Computed values

DFT (r2SCAN) gives MgAg2SnS4 (I222) a hole effective mass (harmonic mean over directions) of 0.535 m₀.

PET-OMAD-S (machine-learned potential) predicts that MgRh4Ga3 (Cmmm) has a frequency of the lowest Γ-point optical mode (negative values denote imaginary frequencies) of 122.9 cm^-1.

DFT-PBEsol gives ordered Pt3In0.5Al0.5 (P4/mmm) (remark: without LO-TO splitting) an ω_max(Γ) of 254 cm^-1.

DFT (LDA) predicts that CdAgPS4 (I-4) (lattice fixed to that of NaCdPS4) has a hole effective mass (harmonic mean over directions) of 0.986 m₀.

DFT-PBEsol predicts that Co3Pu (R-3m) (biaxial ε_∥ = +0.5%, (0001) plane) (remark: doubtful) has a density of electronic states g(E) within roughly 0.4 eV on either side of the Fermi level of 1.997 states/eV per atom, a near-E_F spin polarization of 72.08 %, a highest spin moment of any atom of 4.547 μB, a strain energy of 0.560 meV per atom and an avg. in-plane stress (+ = tension) of 1.352 GPa.

As measured, PbO (massicot, Pbcm) has a bulk modulus of 23 GPa (compression). PET-OMat-S (machine-learned potential) gives lead(II) oxide (PbO) (Fm-3m) a bulk modulus B_0 of 89 GPa.

HSE06+BSE predicts that KYbO2 (R-3m) (on the lattice of RbYbO2) has a ground-state direct-exciton binding energy of 0.575 eV, a spectral position of the lowest-energy bright exciton of 4.438 eV and a refractive index at 589 nm including excitonic effects of 1.924.

DFT (r2SCAN) gives ordered ZnSnAs0.5PSb0.5 (P1) an effective mass of electrons of 0.05 m₀.

MS2 predicts that TiNi5As (P4/mmm) has a density of electronic states g(E) within roughly 0.2 eV on either side of the Fermi level of 0.449 states/eV per atom.

DFT (r2SCAN) gives thallium pentasulfide (Tl2S5) (C2/m) (lattice fixed to that of Tl2Se5) a mean distance to the closest neighbouring atom of 2.426 angstrom and an average distance from the S site to its first coordination shell of 2.366 angstrom.

SOGGA predicts that Ba2CdB2O6 (R-3m) has a hole effective mass (harmonic mean over directions) of 1.361 m₀.

evGW0@r2SCAN predicts that TiGeO4 (C2/m) has a calculated direct gap E_g,dir of 5.580 eV and a median energy of optical transitions of 9.872 eV.

DFT (LDA) gives PtMgO3 (P6322) (remark: doubtful: it includes the strain energy of another functional's geometry) a formation energy per atom of -1.6 eV per atom.

HSE03 gives LaAcBa2O4I2 (Cm) a calculated band gap of 4.4 eV.

BEEF-vdW predicts that Mo6NiGa (Pm-3) has an atomic volume of 15 Å3/atom.

PET-OMAD-S+D3(BJ) (machine-learned potential) predicts that GaZnScO4 (R3m) (biaxial ε_∥ = -1.2%, (0001) plane) has a strain energy of 3.182 meV per atom and an avg. in-plane stress (+ = tension) of -3.900 GPa.